formula & space group & system & method & result \\
\hline
orthorhombic Ti-Mn-In-Ga compound Ti₄MnInGa₂ & Pmmm & - & DFT-r2SCAN & largest local moment 3.58 μ_B; μ_0M_s 0.00 T; absolute value of the spin polarization at E_F 0.00 %; energetic preference for ferromagnetism over the lowest-lying alternative ordering -10.7 meV per magnetic atom \\
Au2TaF3 & P21/m & - & DFT-r2SCAN & formation energy from the elements -2.0 eV/atom \\
triclinic Mn-Fe compound Mn₂Fe₅ & P1̄ & (101) surface plane & DFT-r2SCAN & specific surface energy 2.3 J/m² \\
monoclinic V-Ni-Sn compound VNi₂Sn₂ & P2₁/c & double counting: fixed, bands: pbesol, kelvin: 600 & PBEsol+DMFT at 600 K with a fixed double counting, paramagnetic & energy gap from paramagnetic DMFT 0.0 eV; maximum persistent local magnetic moment along one axis in the paramagnetic state (DMFT) 2.04 μ_B; maximum instantaneous local moment along a single axis (DMFT) 2.67 μ_B \\
orthorhombic TaN₂ (tantalum nitride) & Cmcm & - & DFT-r2SCAN & formation energy from the elements -1.0 eV/atom \\
monoclinic Zn₂MoSiN₄ & Pc & - & DFT-r2SCAN & V/N 10 Å³ per atom \\
trigonal Mo₅N₄ (molybdenum nitride) & P3m1 & - & DFT-r2SCAN & V/N 11 Å³ per atom \\
trigonal FeTi₃S₆ (iron titanium sulfide) & P3̄1c & - & DFT-r2SCAN & V/N 18 Å³ per atom \\